{"compound": "HgZn2S2Te", "space_group": "Imm2", "method": "r2SCAN+SOC", "calculated bandgap energy [eV]": 0.4}
{"compound": "V2SrO6", "space_group": "C2/m, #12", "system": "+2.4% biaxial strain in the (010) plane", "method": "DFT-PBEsol", "lowest optical phonon frequency at Γ (imaginary shown as negative) [cm⁻¹]": 77.85, "direction-averaged optical dielectric constant": 4.769, "static refractive index n(0) averaged over directions": 2.184}
{"compound": "SnPb4S3Te2", "space_group": "Imm2, #44", "method": "DFT-r2SCAN", "remark": "doubtful: the cells may differ in a second way, such as a distortion that only some of them made, so their differences needn't come from the stated change", "direction-averaged hole mass mh (harmonic mean) [mₑ]": 0.119, "largest normal-mode wavenumber at the simulation cell's Brillouin-zone center [cm⁻¹]": 214.2}
{"compound": "TaRbO3", "space_group": "R-3, #148", "method": "DFT-HSE06", "ΔEf [eV/atom]": -2.7}
{"compound": "Heusler AlCo2Nb", "space_group": "Fm-3m, #225", "system": "+0.8% biaxial strain in the (001) plane", "method": "DFT-r2SCAN", "ρ [g cm⁻³]": 7.487, "nearest-neighbor distance averaged over all atoms [Å]": 2.578, "min. Nb–1NN distance [Å]": 2.578, "d_max from Nb to its first coordination shell [Å]": 2.578, "out-of-plane strain normal to (001) [%]": -0.716}
{"compound": "Ag2PdNiO4", "space_group": "P2/m, #10", "method": "r2SCAN+rVV10", "remark": "doubtful: the gap is so narrow that the bands may be crossed or inverted", "calculated bandgap energy [eV]": 0.1}
{"compound": "Ni2Pt7", "space_group": "P-31m, #162", "system": "at 5 GPa", "method": "BEEF-vdW", "D(E) averaged from about 0.2 eV below to about 0.2 eV above EF [states/eV per atom]": 1.556, "maximum site-projected spin moment [μB]": 0.918}
{"compound": "SnCaAg2S4", "space_group": "I-42m, #121", "method": "DFT-r2SCAN", "electron band mass [mₑ]": 0.26}
{"compound": "ordered NaIn0.5Ga0.5H2", "space_group": "Amm2, #38", "system": "+2.4% uniaxial strain along [001]", "method": "DFT-r2SCAN", "calculated bandgap energy [eV]": 1.1}
{"compound": "Bi2MgCaRb2", "space_group": "P-4m2, #115", "method": "r2SCAN+D3(BJ)", "calculated minimum direct band gap [eV]": 1.123}
{"compound": "InLa2CaS", "space_group": "P4/mmm, #123", "method": "DFT-HSE06", "average volume per atom [A^3/atom]": 32}
{"compound": "BaCa", "space_group": "P63/mmc", "method": "r2SCAN+SOC", "ΔEf [eV/atom]": 0.1}
{"compound": "Ca3MgCuAg", "space_group": "I4/mmm", "method": "PET-OMat-S (machine-learned potential)", "transverse elastic wave velocity in the polycrystal [km s⁻¹]": 2.094, "Debye temperature (elastic) [K]": 233.4}
{"compound": "stannite CdCu2GeTe4", "system": "-0.8% uniaxial strain along [001]", "method": "DFT-PBEsol", "lowest optical phonon frequency at Γ (imaginary shown as negative) [cm⁻¹]": 40.82}
{"compound": "NaSr2InI2Br4", "space_group": "P1", "method": "DFT-r2SCAN", "direction-averaged optical dielectric constant": 3.252, "static refractive index n(0) averaged over directions": 1.803}
{"compound": "V8Au", "space_group": "I4/mmm", "system": "+2% biaxial strain in the (001) plane", "method": "DFT-r2SCAN", "average volume per atom [A^3/atom]": 14}
{"compound": "Zn3PbSe2Te2", "space_group": "Amm2, #38", "system": "on the lattice of PbCd3Se2Te2", "method": "AK13", "calculated bandgap energy [eV]": 1.6}
{"compound": "PdHf2Si2", "space_group": "Immm, #71", "system": "at 1.5 GPa", "method": "PET-OMat-S (machine-learned potential)", "average volume per atom [A^3/atom]": 17}
{"compound": "Mg2YPt2", "space_group": "I4/mmm", "method": "MACE-MPA-0 (machine-learned potential)", "average volume per atom [A^3/atom]": 20}
{"compound": "Ca2CdSO6", "space_group": "R-3", "method": "DFT (LDA)", "direction-averaged hole mass mh (harmonic mean) [mₑ]": 2.286}
{"compound": "W2VSe4Te2", "space_group": "P3m1", "method": "DFT-r2SCAN", "remark": "doubtful: it includes the strain energy of another functional's geometry", "ΔEf [eV/atom]": -0.5}
{"compound": "W3Ta2Hf", "space_group": "Amm2, #38", "method": "DFT-r2SCAN", "ρ(300 K) [uOhm cm]": 15}
{"compound": "SnY2CaN", "space_group": "P4/mmm, #123", "method": "DFT-PBEsol", "ρ(300 K) [uOhm cm]": 35}
{"compound": "wurtsalt ZrZnN2", "system": "+1.5% biaxial strain in the (0001) plane", "method": "DFT-PBEsol", "average volume per atom [A^3/atom]": 12}